First-principles data

* non-crystalline Si₃N₄ with 4.3 surface NH₂ and 4.3 surface NH per square nanometer, reaction [C2H4S2]H* + Ru(EtCp)2 → [C2H4S2]Ru(EtCp)* + EtCpH (Ru(EtCp)2 = bis(ethylcyclopentadienyl)ruthenium) at a full inhibitor layer of 1,2-ethanedithiol (bound by ethanedithiol + NH2* → C2H5S2* + NH3; 3.4 per nm²), 1.16 nm² cell: rev-vdW-DF2//r2SCAN+rVV10 (remark: not checked against measurements; its edge-sharing tetrahedra may be unusually reactive; one patch of a glass that a learned potential made; the reference layer relaxed to a lower form; the slab has a lower form) transition-state energy (relative to the separated reactants) 0.93 eV, reaction energy (from the separated reactants to the adsorbed products) -0.11 eV, reaction energy (from the separated reactants to the separated products) 0.47 eV
* a-Ta₂O₅ with a surface OH coverage of 4.7 per nm², reaction O-H* + Ru(cymene)(chd) → O-Ru(cymene)(chd·H)* (Ru(cymene)(chd) = (1,3-cyclohexadiene)(p-cymene)ruthenium), 1.27 nm² cell, gas at 10 Pa: transition-state theory on r2SCAN+rVV10 (remark: this method missed its lab check on sticking probabilities; a lower path may exist; one patch of a glass that a learned potential made; other bonds change too; the product can fall back, so it assumes a further step that takes 1 s; the slab has a lower form) log10 of the net rate per site in s⁻¹, ignoring competing reactions (150 °C) -6.2, log10 of the net rate per site in s⁻¹, ignoring competing reactions (250 °C) -7.1, log10 of the net rate per site in s⁻¹, ignoring competing reactions (350 °C) -8.6, log10 of the net rate per site in s⁻¹, ignoring competing reactions (450 °C) -9.8
* bare TiN(100), bis(ethylcyclopentadienyl)ruthenium adsorbed on a full inhibitor layer of butanoic acid (bound by nPrCOOH → C4H7O2* + ½ H2; 5.6 per nm²), less one molecule per cell,, 1.78 nm² cell, gas at 10 Pa: transition-state theory on optB88-vdW//r2SCAN+rVV10 (remark: not checked against measurements; with estimated vibrations) log10 of the equilibrium fractional coverage by the intact molecule, ignoring reactions (250 °C) -6.1
* 4H-SiC(0001) with 1 ML of OH (one atop each surface Si), reaction O-H* + Ru(dmbd)(CO)3 → O-Ru(CO)3(dmbd·H)* (Ru(dmbd)(CO)3 = tricarbonyl(2,3-dimethylbutadiene)ruthenium), 0.98 nm² cell: HSE06-D3(BJ)//r2SCAN+rVV10 (remark: r2SCAN+rVV10 missed its lab check on barriers; on the hexagonally stacked one of this polytype's two terraces) activation barrier (from the adsorbed state) 2.13 eV, transition-state energy (relative to the separated reactants) 1.50 eV
* hydroxylated hexagonal La₂O₃(0001) (10.0 OH/nm²), reaction [C6H6N]* + Ru(EtCp)2 → EtCp* + [C6H6N]Ru(EtCp) (Ru(EtCp)2 = bis(ethylcyclopentadienyl)ruthenium) at a full inhibitor layer of aniline (bound by aniline + OH* → C6H6N* + H2O; 3.3 per nm²), less one molecule per cell,, 1.20 nm² cell, gas at 10 Pa: transition-state theory on rev-vdW-DF2//r2SCAN+rVV10 (remark: not checked against measurements; from a constrained structure, not a true saddle; the constraint may raise the top; the slab has a lower form; the surface has many forms, and lower ones may exist; the true top may be higher; with estimated vibrations) log10 of the rate constant of the reaction from the adsorbed state in s⁻¹ (250 °C) -28.0
* a-Al₂O₃ with a surface OH coverage of 7.2 per nm², reaction [C6H5N]H* + InCp → [C6H5N]In* + CpH (InCp = (cyclopentadienyl)indium) at a full inhibitor layer of aniline (bound by aniline + OH* → C6H6N* + H2O; 4.5 per nm²), 1.11 nm² cell, gas at 10 Pa: transition-state theory on rev-vdW-DF2//r2SCAN+rVV10 (remark: not checked against measurements; from a constrained structure, not a true saddle; one patch of a glass that a learned potential made; the final products' energy is unknown; the slab has a lower form; with estimated vibrations) log10 of the net rate per site in s⁻¹, ignoring competing reactions (150 °C) -41.6, log10 of the net rate per site in s⁻¹, ignoring competing reactions (250 °C) -33.6, log10 of the net rate per site in s⁻¹, ignoring competing reactions (350 °C) -28.1
* a-HfO₂ with a surface OH coverage of 6.7 per nm², reaction [C6H5O3P]H* + Hf(NMe2)4 → [C6H5O3P]Hf(NMe2)3* + HNMe2 (Hf(NMe2)4 = tetrakis(dimethylamido)hafnium) at a full inhibitor layer of phenylphosphonic acid (bound by PhPO3H2 + OH* → PC6H5O3* + H* + H2O; 3.3 per nm²), less one molecule per cell,, 1.19 nm² cell, gas at 10 Pa: transition-state theory on r2SCAN+rVV10 (remark: not checked against measurements; an upper limit; one patch of a glass that a learned potential made; the reference layer relaxed to a lower form; with estimated vibrations) log10 of the net rate per site in s⁻¹, ignoring competing reactions (150 °C) 4.1, log10 of the net rate per site in s⁻¹, ignoring competing reactions (250 °C) 4.1, log10 of the net rate per site in s⁻¹, ignoring competing reactions (350 °C) 4.0
* clean Mo(110) surface, reaction Mo(CO)6 → Mo(CO)5* + CO* at a full inhibitor layer of 3-hexyne (bound by hexyne → C6H9* + ½ H2; 3.3 per nm²), 1.54 nm² cell: r2SCAN+rVV10 (remark: not checked against measurements; an unconfirmed saddle) transition-state energy (relative to the separated reactants) 1.25 eV, activation barrier (from the adsorbed state) 1.73 eV, shift of the transition-state energy by the inhibitor (inhibited less uninhibited surface, each at its best site) 6.57 eV
* H-terminated Si(110) (one H per top-layer Si atom), reaction Si-H* + HfCl4 → Si-Cl* + HfHCl3, 1.25 nm² cell: rev-vdW-DF2//r2SCAN+rVV10 (remark: r2SCAN+rVV10 missed its lab check on barriers) activation barrier (from the adsorbed state) 1.33 eV, transition-state energy (relative to the separated reactants) 0.97 eV
* α-cristobalite SiO₂(101) at a coverage of 4.9 Cl nm⁻², reaction RuCp2 → Ru(C5H5)* + C5H5* (opening one of the surface's Si-O bonds; RuCp2 = bis(cyclopentadienyl)ruthenium), 1.63 nm² cell: optB88-vdW//r2SCAN+rVV10 (remark: not checked against measurements; other bonds change too) reaction energy (from the separated reactants to the adsorbed products) 4.99 eV
* clean W(110) surface, reaction C6H18NSi2* → CH2* + C5H16NSi2* at a full inhibitor layer of hexamethyldisilazane (bound by SiMe3(NHSiMe3) → Si2C6H18N* + ½ H2; 2.0 per nm²), 1.48 nm² cell: rev-vdW-DF2//r2SCAN+rVV10 (remark: r2SCAN+rVV10 missed its lab check on layers' densities and losses; some of the layer's molecules broke further as it was packed; the products may lie far above their lowest places) reaction energy (to the adsorbed products) -0.14 eV
* wurtzite CoO(0001) with 5.7 bridging OH per nm² (a model of cobalt's native oxide), reaction HfCl4 → HfCl3* + Cl* at a full inhibitor layer of (dimethylamino)trimethylsilane (bound by SiMe3(NMe2) + H* → SiC3H9* + C2H7N; 2.8 per nm²), less one molecule per cell,, 1.40 nm² cell, gas at 10 Pa: transition-state theory on optB88-vdW//r2SCAN+rVV10 (remark: not checked against measurements; this method nearly closes the oxide's gap; with estimated vibrations) Arrhenius activation energy of the reaction from the adsorbed state (250 °C) 0.27 eV, log10 of the rate constant of the reaction from the adsorbed state in s⁻¹ (250 °C) 10.5, log10 of the reverse rate constant in s⁻¹ (250 °C) 9.5, log10 of the forward rate per site in s⁻¹, ignoring the reverse reaction (250 °C) 4.1
* amorphous WO3 with 4.1 OH per nm² (a model of tungsten's native oxide), carrying the product of Ru(PhEt)(Et-chd) → Ru(PhEt)* + Et-chd, reaction Ru(PhEt)* + H2 → RuH(PhEt)* + H* (with that H on an atom that held the fragment), 1.46 nm² cell: HSE06-D3(BJ)//r2SCAN+rVV10 (remark: not checked against measurements; its electronic state is in doubt; one patch of a glass that a learned potential made; the precursor's own reaction is doubtful) reaction energy (from the separated reactants to the adsorbed products) -0.35 eV
* GaN(0001) with three OH and one H₂O per four surface Ga atoms, reaction MoF6 → MoF5* + F*, 1.05 nm² cell: r2SCAN+rVV10 (remark: not checked against measurements; other bonds change too; the polar slab has an unscreened field; the slab has a lower form) reaction energy (from the separated reactants to the adsorbed products, with the surface annealed) -1.96 eV
* amorphous MoO3 with 4.1 OH per nm² (a model of molybdenum's native oxide), carrying the product of O-H* + Mo(NMe2)4 → O-Mo(NMe2)3* + HNMe2, reaction Mo(NMe2)3* + H2 → MoH(NMe2)2* + HNMe2, 1.46 nm² cell, gas at 10 Pa: transition-state theory on HSE06-D3(BJ)//r2SCAN+rVV10 (remark: not checked against measurements; a structure isn't fully relaxed; its electronic state is in doubt; one patch of a glass that a learned potential made; the precursor's own reaction is doubtful) Arrhenius activation energy of desorption of the gaseous product (250 °C) 0.59 eV, log10 of the rate constant of desorption of the gaseous product in s⁻¹ (250 °C) 11.5
* bare Cu(100), reaction Hf(NMe2)4 → C8H23HfN4* + H* (by C-H scission; Hf(NMe2)4 = tetrakis(dimethylamido)hafnium) at a full inhibitor layer of aniline (bound by aniline → C6H6N* + ½ H2; 3.9 per nm²), less one molecule per cell,, 1.01 nm² cell, gas at 10 Pa: transition-state theory on optB88-vdW//r2SCAN+rVV10 (remark: not checked against measurements; a product has no bond to the surface, and might desorb; from a constrained structure, not a true saddle; the inhibitors move aside, over an unknown barrier; with estimated vibrations) log10 of the reverse rate constant in s⁻¹ (250 °C) 9.2
* distorted cubic TaN(100), bare, MoCl5 adsorbed on a full inhibitor layer of (dimethylamino)trimethylsilane (bound by SiMe3(NMe2) → SiC5H14N* + ½ H2; 1.9 per nm²), less one molecule per cell,, 1.54 nm² cell: r2SCAN+rVV10 (remark: its electronic state is in doubt; the ideal slab's distortion is peculiar to this cell) shortest distance from the molecule's Cl to the surface's Ta 2.42 Å, height of the precursor's Mo above the undisturbed layer's top heavy atom -2.8 Å, net Bader charge of the adsorbed molecule -1.85 e
* clean Ru(0001) surface, bis(cyclopentadienyl)ruthenium adsorbed on a full inhibitor layer of ethanol (bound by EtOH → C2H5O* + ½ H2; 5.7 per nm²), 1.57 nm² cell: r2SCAN+rVV10 shortest distance from the molecule's H to an inhibitor's H 2.16 Å, height of the precursor's Ru above the undisturbed layer's top heavy atom 2.8 Å, net Bader charge of the adsorbed molecule 0.00 e
* clean Co(0001) surface, reaction CoCp(CO)2 → Co(C5H5)(CO)* + CO* (CoCp(CO)2 = dicarbonyl(cyclopentadienyl)cobalt), 0.84 nm² cell: optB88-vdW//r2SCAN+rVV10 (remark: r2SCAN+rVV10 missed its lab check on barriers) activation barrier (from the adsorbed state) 0.10 eV, transition-state energy (relative to the separated reactants) -2.34 eV
* Cu(111) (clean) vs. a-HfO₂ (6.7 OH nm⁻²), initial uptake of tetraisopropoxohafnium with no inhibitor, precursor at 10 Pa: transition-state theory on rev-vdW-DF2//r2SCAN+rVV10 (no better than guessing on published processes) (remark: this method missed its lab check on sticking probabilities; first steps on ideal surfaces, not a film's selectivity; one patch of a glass that a learned potential made; the limits are for a further step that takes 1 s or no time; this approach missed its lab check on selectivity; uptake on Cu(111) may be too high; uptake on HfO2 may be too high) lower limit of log10 of the uptake rate on Cu(111) over that on HfO2 (150 °C) -1.2, lower limit of log10 of the uptake rate on Cu(111) over that on HfO2 (250 °C) -2.4, lower limit of log10 of the uptake rate on Cu(111) over that on HfO2 (350 °C) -3.1, upper limit of log10 of the uptake rate on Cu(111) over that on HfO2 (150 °C) 0.0, upper limit of log10 of the uptake rate on Cu(111) over that on HfO2 (250 °C) -0.7, upper limit of log10 of the uptake rate on Cu(111) over that on HfO2 (350 °C) -1.7
* pristine NiSi(010) in the Pnma setting, where b is the smallest lattice parameter, reaction Hf(NMe2)4 → Hf(NMe2)3* + NMe2* (with further changes of bonds; Hf(NMe2)4 = tetrakis(dimethylamido)hafnium), 1.13 nm² cell, gas at 10 Pa: transition-state theory on rev-vdW-DF2//r2SCAN+rVV10 (remark: this method missed its lab check on sticking probabilities; a lower path may exist; crowded by its periodic images; other bonds change too; the product can fall back, so it assumes a further step that takes 1 s; the slab has a lower form) log10 of the net rate per site in s⁻¹, ignoring competing reactions (150 °C) 1.8, log10 of the net rate per site in s⁻¹, ignoring competing reactions (250 °C) 2.5, log10 of the net rate per site in s⁻¹, ignoring competing reactions (350 °C) 2.1, log10 of the net rate per site in s⁻¹, ignoring competing reactions (450 °C) 1.3
* hydroxylated rutile SnO2(110), with 4.7 terminal OH and 4.7 bridging OH per nm², reaction C3H9OSi* + H* → C3H10OSi at a full inhibitor layer of (dimethylamino)trimethylsilane (bound by SiMe3(NMe2) + H* → SiC3H9* + C2H7N; 2.3 per nm²), 1.29 nm² cell: HSE06-D3(BJ)//r2SCAN+rVV10 (remark: r2SCAN+rVV10 missed its lab check on layers' densities and losses; sensitive to the slab's thickness) reaction energy (to the adsorbed products) 0.34 eV, reaction energy (to the separated products) 2.55 eV, desorption energy of the gaseous product 2.21 eV